## clean (100) surface of NiO, reaction NiCl2(PMe3)* + PMe3(g) → NiCl2(PMe3)2* at a top Ni atom (originally bonded to 5 O), periodic surface cell, 1.38 nm² in area
rev-vdW-DF2//r²SCAN+rVV10 results
remark: not checked against measurements
reaction energy of the ligand uptake step: -0.85 eV

## hexacoordinate site on the (01-12) face of GaF3, reaction Ga(HCOO)2* + F* + HCOOH(g) → Ga(HCOO)3* + HF(g) at a top Ga atom (originally bonded to 6 F), periodic surface cell, 2.01 nm² in area
HSE06-D3(BJ)//r²SCAN+rVV10 results
remark: not checked against measurements; a state may be metastable
reaction energy of the ligand uptake step: 0.10 eV

## ZrF4 in the amorphous phase, reaction Zr(PMe3)* + PMe3(g) → Zr(PMe3)2* at a top Zr atom (originally bonded to 6 F), periodic surface cell, 1.39 nm² in area
HSE06-D3(BJ)//r²SCAN+rVV10 results
remark: not checked against measurements; a state may be metastable; one site of one small amorphous model
reaction energy of the ligand uptake step: -0.90 eV

## SnO2(110) (rutile, fluorinated, F coverage 9.3 nm⁻²), reaction Sn* + F* + iPrOH(g) → Sn(OiPr)* + HF(g) at a top Sn atom (originally bonded to 5 O and 1 F), periodic surface cell, 1.29 nm² in area
HSE06-D3(BJ)//r²SCAN+rVV10 results
remark: not checked against measurements; a state may be metastable; sensitive to the slab's thickness
reaction energy of the ligand uptake step: 0.06 eV

## HfF4(-111) surface, reaction Hf(CH3)* + F* + CH4(g) → Hf(CH3)2* + HF(g) at a top Hf atom (originally bonded to 6 F), periodic surface cell, 1.78 nm² in area
RPBE//r²SCAN+rVV10 results
remark: not checked against measurements
reaction energy of the ligand uptake step: 2.48 eV

## bare (0001) face of alpha-phase Al2O3, reaction AlCl3* + en(g) → AlCl3(en)* (en = ethylenediamine) at a top Al atom (originally bonded to 3 O), periodic surface cell, 1.37 nm² in area
rev-vdW-DF2//r²SCAN+rVV10 results
remark: not checked against measurements; a state may be metastable
reaction energy of the ligand uptake step: 0.07 eV

## LaCl3(10-10) surface, reaction La(Me2amd)* + Cl* + H(Me2amd)(g) → La(Me2amd)2* + HCl(g) (Me2amd = N,N'-dimethylacetamidinate) at a top La atom (originally bonded to 8 Cl), periodic surface cell, 1.96 nm² in area
HSE06-D3(BJ)//r²SCAN+rVV10 results
remark: not checked against measurements
reaction energy of the ligand uptake step: 0.49 eV

## fluorine-terminated m-ZrO2(-111) with a F surface density of 18.0 nm⁻², reaction Zr(CF3COO)2* + F* + CF3COOH(g) → Zr(CF3COO)3* + HF(g) at a top Zr atom (originally bonded to 6 F; already out on the surface, 6.4 Å from its lattice site), with surface reconstruction, 1.33 nm² surface cell
HSE06-D3(BJ)//r²SCAN+rVV10 results
remark: not checked against measurements; includes a rearrangement of the surface; the surface has many rebuilt forms, and lower ones may exist; the surface is metastable, as it has a lower form
reaction energy of the ligand uptake step: -0.34 eV

## α-AlF3(01-12), six-coordinated site, reaction AlBr* + F* + HBr(g) → AlBr2* + HF(g) at a top Al atom (originally bonded to 6 F), periodic surface cell, 1.92 nm² in area
ωB97M-V//r²SCAN+rVV10 results
remark: not checked against measurements; a state may be metastable
reaction energy of the ligand uptake step: 0.86 eV

## clean (100) surface of CoO, reaction CoCl2* + pyridine(g) → CoCl2(py)* (py = pyridine) at a top Co atom (originally bonded to 5 O), periodic surface cell, 1.42 nm² in area
RPBE//r²SCAN+rVV10 results
remark: not checked against measurements
reaction energy of the ligand uptake step: -0.03 eV

## CuCl2(001) surface, reaction Cu* + Cl* + Hacnac(g) → Cu(acnac)* + HCl(g) (acnac = 4-iminopent-2-en-2-olate) at a top Cu atom (originally bonded to 4 Cl), periodic surface cell, 1.67 nm² in area
HSE06-D3(BJ)//r²SCAN+rVV10 results
remark: not checked against measurements; a lower magnetic state may exist; its electronic state is in doubt
reaction energy of the ligand uptake step: 1.06 eV

## SnF4(001), reaction Sn* + F* + SiBr4(g) → SnBr* + SiFBr3(g) at a top Sn atom (originally bonded to 6 F), 1.65 nm² cell
HSE06-D3(BJ)//r²SCAN+rVV10 results
remark: not checked against measurements
reaction energy of the ligand uptake step: -1.06 eV

## BaF2(111) surface, reaction BaH* + F* + H2(g) → BaH2* + HF(g) at a top Ba atom (originally bonded to 7 F), periodic surface cell, 1.48 nm² in area
r²SCAN+rVV10 results
remark: not checked against measurements
reaction energy of the ligand uptake step: 2.52 eV

## bare anatase TiO2(101), reaction Ti(CF3COO)* + CF3COOH(g) → Ti(CF3COO)2* + H* (on O) at a top Ti atom (originally bonded to 5 O), 1.55 nm² cell
rev-vdW-DF2//r²SCAN+rVV10 results
remark: not checked against measurements; a state may be metastable
reaction energy of the ligand uptake step: -0.67 eV

## pristine bixbyite Sc2O3(111) surface, reaction Sc(hfac)* + Hhfac(g) → Sc(hfac)2* + H* (on O) at a top Sc atom (originally bonded to 5 O), periodic surface cell, 1.67 nm² in area
RPBE//r²SCAN+rVV10 results
remark: not checked against measurements; a state may be metastable
reaction energy of the ligand uptake step: -0.71 eV

## GaN(0001) with 0.75 ML Cl (relative to top-layer Ga), reaction Ga(OH)* + Cl* + H2O(g) → Ga(OH)2* + HCl(g) at a top Ga atom (originally bonded to 3 N and 2 Cl), periodic surface cell, 1.05 nm² in area
ωB97M-V//r²SCAN+rVV10 results
remark: not checked against measurements; the polar slab has an unscreened field
reaction energy of the ligand uptake step: 0.28 eV

## YF3(010) with one added YF3 unit, reaction Y(CH3)2* + F* + Al(CH3)3(g) → Y(CH3)3* + AlF(CH3)2(g) at the added Y atom (originally bonded to 6 F), 1.66 nm² cell
ωB97M-V//r²SCAN+rVV10 results
remark: not checked against measurements
reaction energy of the ligand uptake step: 1.10 eV

## (111) crystal plane of beta-phase PbF2, as a surface, reaction Pb(NMe2)* + F* + HNMe2(g) → Pb(NMe2)2* + HF(g) at a top Pb atom (originally bonded to 7 F), periodic surface cell, 1.35 nm² in area
rev-vdW-DF2//r²SCAN+rVV10 results
remark: not checked against measurements; may include a rearrangement of the surface
reaction energy of the ligand uptake step: 1.43 eV

## InF3(01-12) surface, reaction In(dmae)* + F* + Hdmae(g) → In(dmae)2* + HF(g) (dmae = 2-dimethylaminoethoxide) at a top In atom (originally bonded to 6 F), periodic surface cell, 1.17 nm² in area
ωB97M-V//r²SCAN+rVV10 results
remark: not checked against measurements
reaction energy of the ligand uptake step: -0.57 eV

## bare beta-Ga2O3(010), reaction GaCl3* + N2H4(g) → GaCl3(N2H4)* at a top Ga atom (originally bonded to 3 O), periodic surface cell, 1.37 nm² in area
r²SCAN+rVV10 results
remark: not checked against measurements; a state may be metastable; the surface is metastable, as it has a lower form
reaction energy of the ligand uptake step: -1.68 eV

## (111) surface of nickel with one adatom, reaction Ni(CO)* + CO(g) → Ni(CO)2* at the added Ni atom (originally bonded to 3 Ni), periodic surface cell, 1.30 nm² in area
RPBE//r²SCAN+rVV10 results
remark: not checked against measurements
reaction energy of the ligand uptake step: -1.48 eV

## CaF2(111) surface, reaction CaBr* + F* + HBr(g) → CaBr2* + HF(g) at a top Ca atom (originally bonded to 7 F), periodic surface cell, 1.52 nm² in area
rev-vdW-DF2//r²SCAN+rVV10 results
remark: not checked against measurements; a state may be metastable
reaction energy of the ligand uptake step: -0.03 eV

## NiCl2(10-14) with one added NiCl2 unit, reaction NiI* + Cl* + HI(g) → NiI2* + HCl(g) at the added Ni atom (originally bonded to 4 Cl), 1.44 nm² cell
r²SCAN+rVV10 results
remark: not checked against measurements; a lower magnetic state may exist
reaction energy of the ligand uptake step: -0.19 eV

## amorphous SiO2 (1.4 free OH per nm²), reaction Si(CH3COO)2* + CH3COOH(g) → Si(CH3COO)3* + H* (on O) at a top Si atom (originally bonded to 4 O), periodic surface cell, 1.45 nm² in area
rev-vdW-DF2//r²SCAN+rVV10 results
remark: not checked against measurements; a state may be metastable; another Si also takes a fifth neighbour, which the equation doesn't show; one patch of a glass that a learned potential made; the site is in a strained three-membered ring; the surface is metastable, as it has a lower form
reaction energy of the ligand uptake step: -0.81 eV

## CuCl(110) surface, reaction Cu* + PMe3(g) → Cu(PMe3)* at a top Cu atom (originally bonded to 3 Cl), periodic surface cell, 1.60 nm² in area
r²SCAN+rVV10 results
remark: not checked against measurements; the whole slab distorted, so it may not be the real surface
reaction energy of the ligand uptake step: -1.67 eV

## m-HfO2(-111) chlorinated to 9.2 Cl per nm², reaction Hf(CNCH3)* + CNCH3(g) → Hf(CNCH3)2* at a top Hf atom (originally bonded to 4 O and 3 Cl), periodic surface cell, 1.31 nm² in area
r²SCAN+rVV10 results
remark: not checked against measurements; a state may be metastable; includes the strain of a crowded layer; may include a rearrangement of the surface
reaction energy of the ligand uptake step: -0.85 eV

## (111) surface of rhodium with one adatom, reaction Rh(acac)2* + Hacac(g) → Rh(acac)3* + 0.5 H2(g) at the added Rh atom (originally bonded to 3 Rh), periodic surface cell, 1.55 nm² in area
rev-vdW-DF2//r²SCAN+rVV10 results
remark: not checked against measurements; a state may be metastable; crowded by its periodic images; its electronic state is in doubt; r2SCAN+rVV10's magnetism here may be an artefact
reaction energy of the ligand uptake step: -0.57 eV

## pristine bixbyite In2O3(111) surface, reaction InCl3(THF)* + THF(g) → InCl3(THF)2* at a top In atom (originally bonded to 5 O), periodic surface cell, 1.78 nm² in area
HSE06-D3(BJ)//r²SCAN+rVV10 results
remark: not checked against measurements; a state may be metastable
reaction energy of the ligand uptake step: -0.78 eV

## CoCl2(10-14) with one added CoCl2 unit, reaction CoBr* + Cl* + HBr(g) → CoBr2* + HCl(g) at the added Co atom (originally bonded to 4 Cl), periodic surface cell, 1.49 nm² in area
HSE06-D3(BJ)//r²SCAN+rVV10 results
remark: not checked against measurements
reaction energy of the ligand uptake step: -0.08 eV

## HfOF2 in the amorphous phase, reaction Hf* + CO(g) → Hf(CO)* at a top Hf atom (originally bonded to 6 F), periodic surface cell, 1.39 nm² in area
r²SCAN+rVV10 results
remark: not checked against measurements; a state may be metastable; one site of one small amorphous model
reaction energy of the ligand uptake step: -0.55 eV

## Co(0001) with an adatom, reaction Co(HCOO)* + HCOOH(g) → Co(HCOO)2* + 0.5 H2(g) at the added Co atom (originally bonded to 3 Co), 1.31 nm² cell
r²SCAN+rVV10 results
remark: not checked against measurements; a state may be metastable
reaction energy of the ligand uptake step: -1.50 eV

## MnCl2(10-14), reaction Mn* + SMe2(g) → Mn(SMe2)* at a top Mn atom (originally bonded to 5 Cl), 1.58 nm² cell
r²SCAN+rVV10 results
remark: not checked against measurements
reaction energy of the ligand uptake step: -0.98 eV